Q: What does r²SCAN give for LiScSiAs (space group No. 129)?
A: The total magnetic moment per atom is 0.00 μB per atom.

Q: What does PBEsol give for Ca2TiGeO6 (space group No. 148)?
A: The total magnetic moment per atom is 0.00 μB per atom.

Task: estimate the r²SCAN result for LiGaGe (space group No. 186).
Answer: total magnetic moment per atom 0.00 μB per atom

Task: estimate the r²SCAN result for Rb3Zn2As3 (space group No. 38).
Answer: total magnetic moment per atom 0.00 μB per atom

Task: estimate the r2SCAN+rVV10 result for IrTeI (space group No. 156).
Answer: total magnetic moment per atom 0.00 μB per atom

Q: What does r2SCAN+D4 give for NbCl2F2 (space group Immm)?
A: The total magnetic moment per atom is 0.00 μB per atom.

Task: estimate the r²SCAN result for PbInSeI (space group No. 186).
Answer: total magnetic moment per atom 0.00 μB per atom

Q: What does r²SCAN give for CeCo6Ni6B6 (space group No. 166) (remark: the magnetic order is undecided)?
A: The total magnetic moment per atom is 0.31 μB per atom.

Task: estimate the r²SCAN result for ZnTi3Nb2O12 (space group No. 65).
Answer: total magnetic moment per atom 0.00 μB per atom

Q: What does r²SCAN give for LiNb2O4 (space group No. 51) (remark: the magnetic order is undecided)?
A: The total magnetic moment per atom is 0.00 μB per atom.

Q: What does r²SCAN give for GeP2 (space group No. 36)?
A: The total magnetic moment per atom is 0.00 μB per atom.

Task: estimate the r²SCAN result for CaAlCH (space group No. 166).
Answer: total magnetic moment per atom 0.00 μB per atom

Task: estimate the HSE06 result for CaBe2N2 (space group No. 164).
Answer: total magnetic moment per atom 0.00 μB per atom

Task: estimate the r2SCAN+rVV10 result for LaI5 (space group P21212).
Answer: total magnetic moment per atom 0.00 μB per atom

Q: What does r2SCAN+rVV10 give for RaTl2Bi2Se2 (space group No. 166)?
A: The total magnetic moment per atom is 0.00 μB per atom.

Q: What does r²SCAN give for Nb6MoC6 (space group R-3)?
A: The total magnetic moment per atom is 0.00 μB per atom.